GGA-PBEsol predicts that polar orthorhombic (Pca21) Hf0.5Zr0.5O2 with Y on 6.25% of the cation sites and P on 6.25% of the cation sites (stress-free, one quasi-random Hf14Zr14Y2P2O64 cell, single domain, axis 1 the long one and 3 along the polarization as counted from fluorite) (remark: not checked against measurements) has a piezoelectric tensor component d$_{31}$ of -2.3 pm/V, a piezoelectric tensor component d$_{32}$ of -4.0 pm/V, a piezoelectric tensor component d$_{15}$ of 0.6 pm/V and a piezoelectric tensor component d$_{24}$ of 11.0 pm/V.
GGA-PBEsol predicts that polar orthorhombic (Pca21) ZrO2 with V on 3.12% of the cation sites and N on 1.56% of the anion sites (stress-free, one quasi-random Zr31VO63N cell, single domain, axis 1 the long one and 3 along the polarization as counted from fluorite) (remark: not checked against measurements) has a piezoelectric tensor component d$_{31}$ of -4.0 pm/V, a piezoelectric tensor component d$_{32}$ of -3.5 pm/V, a piezoelectric tensor component d$_{15}$ of -4.7 pm/V and a piezoelectric tensor component d$_{24}$ of 9.7 pm/V.
HSE06 hybrid DFT predicts that polar orthorhombic (Pca21) ZrO2 with Eu on 12.5% of the cation sites and compensating vacancies on 3.12% of the O sites (stress-free, one quasi-random Zr28Eu4O62 cell, single domain, axis 1 the long one and 3 along the polarization as counted from fluorite) (remark: not checked against measurements; a more distorted form of the stress-free polar phase is lower) has a piezoelectric tensor component d$_{31}$ of -1.1 pm/V, a piezoelectric tensor component d$_{32}$ of -2.1 pm/V, a piezoelectric tensor component d$_{15}$ of -0.9 pm/V and a piezoelectric tensor component d$_{24}$ of 10.4 pm/V.
r2SCAN+rVV10 gives polar orthorhombic (Pca21) HfO2 with Y on 6.25% of the cation sites and V on 6.25% of the cation sites (stress-free, one quasi-random Hf28Y2V2O64 cell, single domain, axis 1 the long one and 3 along the polarization as counted from fluorite) (remark: not checked against measurements) a piezoelectric tensor component d$_{31}$ of -11.3 pm/V, a piezoelectric tensor component d$_{32}$ of -3.3 pm/V, a piezoelectric tensor component d$_{15}$ of 10.6 pm/V and a piezoelectric tensor component d$_{24}$ of 10.0 pm/V.